Q: What does r²SCAN on r²SCAN+rVV10 geometries give for an O atom (bonded to H and C, and to Ga of the surface; donating an H bond to O) of intact adsorbed hexafluoroacetylacetone (enol) on bare β-Ga<sub>2</sub>O<sub>3</sub> (010) surface (at a coverage of 0.73/nm²) (remark: the surface is metastable, as it has a lower form; at best metastable, as a reacted form is lower; a bond of the surface opens)?
A: The Bader charge of O (ground state) is -1.25 e, the Bader charge of O (with the core hole, counting its charge) is -0.74 e and the adsorbate's gain of Bader electrons with the core hole (which overstates the charge transfer) is 0.24.

Task: estimate the RPBE on rescaled r²SCAN geometries result for one O atom captured by the N monovacancy in Nb<sub>2</sub>N [#162] (lowest-energy V_N site, O neighbors: 6 Nb, incl. E<sub>f</sub>(V_N), μ_O from O<sub>2</sub>(g), μ_N from pure N) (remark: not checked against measurements).
Answer: solution energy (without zero-point energy) -0.60 eV and solution energy (with zero-point energy from r2SCAN) -0.56 eV

Task: estimate the r2SCAN result for Zn<sub>Ga</sub> in zinc-blende GaAs (most stable geometry for each charge state).
Answer: relaxation volume (charge -1, Fermi level at the valence band top) -1.3 Å³, relaxation volume (charge -1, Fermi level at the conduction band bottom) -19.1 Å³, slope of the formation energy with tensile biaxial strain in the (001) plane (charge -1, Fermi level at the valence band top) 7 meV/% and slope of the formation energy with tensile strain under uniaxial stress along [110] (charge -1, Fermi level at the valence band top) 3 meV/%

Q: What does r²SCAN+rVV10 give for the reaction AsH3(g) → AsH2* + H* (dissociative adsorption; AsH2 goes to the In atom and H to the P atom) at two top atoms that face each other across a trough (bare In and bare P) on InP(110) (clean surface) (lateral cell size 1.47 nm²) (remark: its k-points omit Γ, so the gap may be too wide)?
A: The highest occupied level of the slab (before the step, relative to vacuum) is -5.61 eV and the lowest unoccupied level of the slab (before the step, relative to vacuum) is -3.66 eV.

Q: What does ωB97X-D3(BJ) give for gaseous S(OH)(OtBu)⁺ (doublet, cation of: (tert-butoxo)(hydroxo)sulfur)?
A: The zero-point energy is 3.832 eV.

Task: estimate the RPBE//rev-vdW-DF2 result for the reaction SiH3CH3* → CH3* + SiH3* on Si-terminated CoSi2(111) precovered with 5.4 Co per nm² (1.12 nm² cell) (remark: only an estimate, as no saddle converged).
Answer: energy of the transition state relative to the gas-phase reactant -0.20 eV

Task: estimate the ωB97M-V without VV10//ωB97X-D3(BJ) result for gaseous YCl2(NMe2) (name: dichloro(dimethylamido)yttrium).
Answer: dipole moment 2.85 D

Task: estimate the PBE0-D3(BJ) on r²SCAN+rVV10 geometries result for the reaction Si-O + HCl → Si-Cl + H-O of one molecule with one Si-O bond in low-density a-SiO<sub>2</sub> (one typical bond, r = 1.63 Å, θ(Si–O–Si) = 127°, nearest neighbors of attacked Si: 4 O, of leaving O: 2 Si) (remark: the same calculation in r2SCAN+rVV10 missed its lab check on reaction energies; the glass is a bond-switching model).
Answer: reaction energy (from the free gas and the empty glass, negative if favourable) 1.02 eV